{"compound": "Al3La2Pt", "space_group": "R-3m", "system": "under an applied pressure of 2 GPa", "method": "optB88-vdW", "softest optical mode frequency at q = 0 (negative if unstable) [cm^-1]": 84.07}
{"compound": "MgCdSTe", "space_group": "P3m1", "system": "+0.5% uniaxial strain along [0001]", "method": "HSEsol", "softest optical mode frequency at q = 0 (negative if unstable) [cm^-1]": 40.55}
{"compound": "SbSe3Tl3", "space_group": "R3m", "method": "LDA", "remark": "doubtful: it includes the strain energy of another functional's geometry", "ΔH_f [eV/atom]": -0.26}
{"compound": "As2Ca3La3PS3", "space_group": "Cm", "method": "HISS", "cell volume per atom [A^3/atom]": 26.5}
{"compound": "ZnInGaTe4", "space_group": "I-4", "method": "PBEsol", "elastic stiffness constant C13 [GPa]": 23.75, "elastic stiffness constant C33 [GPa]": 48.14, "elastic stiffness constant C44 [GPa]": 24.74, "isotropic Poisson ratio (VRH)": 0.257, "polycrystalline longitudinal elastic wave velocity v_l [km s⁻¹]": 3.161, "aggregate shear-wave velocity V_S [km s⁻¹]": 1.808}
{"compound": "AgI4K2Tl", "space_group": "P2/m", "method": "PBEsol", "remark": "without LO-TO splitting", "top zone-centre optical mode [cm^-1]": 134}
{"compound": "YTaAl", "space_group": "P4/nmm", "method": "HSE12s+SOC", "cell volume per atom [A^3/atom]": 22.7}
{"compound": "Cu2MoRh", "space_group": "P4/mmm", "method": "r2SCAN", "cell volume per atom [A^3/atom]": 13.2}
{"compound": "BaMgTe2", "space_group": "R3m", "method": "MACE-MPA-0 (machine-learned potential)", "remark": "without LO-TO splitting", "top zone-centre optical mode [cm^-1]": 213}
{"compound": "GaGeMn", "space_group": "P4/nmm", "system": "[110]–[001] shear strain: +0.75%", "method": "PET-OMat-S (machine-learned potential)", "softest optical mode frequency at q = 0 (negative if unstable) [cm^-1]": 84.78}
{"compound": "NbNi4V3", "space_group": "I4/mmm", "method": "r2SCAN", "density [g/cm^3]": 8.158, "mean distance to the closest neighbouring atom [angstrom]": 2.555, "cell length a [angstrom]": 5.109, "lattice constant c [angstrom]": 7.494, "⟨d⟩ from the Ni site to its 12 NNs [angstrom]": 2.586}
{"compound": "Al5P3Sb2", "space_group": "Imm2", "method": "r2SCAN", "cell volume per atom [A^3/atom]": 23.7}